formula  space group  case  lab value  theory  remark  result
monoclinic B32 Mg8 Os3 Ru5  Pm  -  -  r2SCAN+rVV10  -  energy of formation -0.23 eV/atom
pyrochlore AlF3  -  -  AlF3 (R-3c): band gap 11.0 eV (approximate value)  DFT-HSE06  -  calculated band gap 10.37 eV
cubic Cu3 La3 Sb4  I-43d  -  -  DFT-HSE06  -  calculated band gap 0.53 eV
orthorhombic Ac1 Be1 La1 S4  Imma  -  -  DFT-r2SCAN  -  density 4.58 g/cm³; energy above competing phases 390 meV/atom; cohesive energy 5.06 eV/atom
TaW2C2N  Amm2  -  -  DFT-r2SCAN  -  phonon-limited resistivity at 300 K 20.3 μΩ cm
orthorhombic N2 Rb1 Ta1  Pna21  -  -  DFT-r2SCAN  -  net moment 0.00 μB/atom
trigonal Hg2 Se6 Ta3  P3m1  -  -  r2SCAN+rVV10  -  energy of formation -0.74 eV/atom
rhombohedral In5 S4 Se2  R-3m  -  -  r2SCAN+rVV10, for the best-conducting or the mean polarisation  above a zero of ε1 at 0.94 eV that is too damped to count  energy of the lowest plasmon for the best-conducting or the mean polarisation 15.45 eV
Zn3AsI3  Pmm2  -  -  r2SCAN+rVV10  -  energy of formation -0.52 eV/atom
LiBiS2  R-3m  -  -  DFT-r2SCAN  -  volume 21.5 Å³/atom
cubic C3 Si20  Pm-3n  -  -  DFT-HSE06  -  calculated band gap 0.42 eV
Dy6ReO12  P21/c  -  -  DFT-r2SCAN  -  density 8.88 g/cm³; energy above competing phases 48 meV/atom
orthorhombic Ge1 K1 Nb1 O5  Pna21  -  -  DFT-r2SCAN  -  energy of formation -2.42 eV/atom
monoclinic Au2 Hf1 Mg1 S4  C2/c  -  -  HSEsol  -  calculated band gap 1.94 eV
rhombohedral Br3 Ge1 I3 Na2 Sn1  R3  -  -  r2SCAN+rVV10  without LO-TO splitting  top optical phonon 190 cm-1
rhombohedral B4 C1 Ti2 Zr1  R-3m  -  -  DFT-r2SCAN  -  energy of formation -1.04 eV/atom
PaTcGe  Pnma  -  -  DFT-PBEsol  -  shear modulus 53 GPa; Young's modulus 144 GPa
trigonal Bi1 Po1 Sb1  P3m1  -  -  r2SCAN+rVV10  -  energy of formation -0.03 eV/atom
ilmenite-type ZnGeO3  R-3  temperature: 300, bands: hse06, carriers: electrons, doping: 19  -  strained cells' stresses (r2SCAN)  -  longitudinal modulus, as AMSET was given it 279 GPa
cubic Cu3 Pt1  Pm-3m  -  -  DFT-r2SCAN  -  bulk modulus 190 GPa
orthorhombic Al3 Ge1 N5 Zn1  P2221  -  -  DFT-r2SCAN  -  net moment 0.00 μB/atom
Ba2Mn3GaGeAs3  P1  j: 1.1, double counting: fixed, bands: r2scan, kelvin: 600  -  r2SCAN+DMFT at 600 K with J = 1.1 eV and a fixed double counting  sensitive to the assumed scattering  paramagnet's power factor at 600 K by DMFT 0.0 μW/(cm K²)
monoclinic Li2 O10 Sr4  C2/m  -  -  r2SCANh  -  electronic permittivity 2.90; lowest optical vibration at Γ -153 cm⁻¹; highest vibration at Γ, with the longitudinal shift 962 cm⁻¹
orthorhombic K1 Li1 Na1 P7  Pbca  temperature: 300  -  Boltzmann equation in PBEsol  -  mean width of the phonons, as a share of their frequency, at 300 K by the Boltzmann equation in PBEsol 12.41 %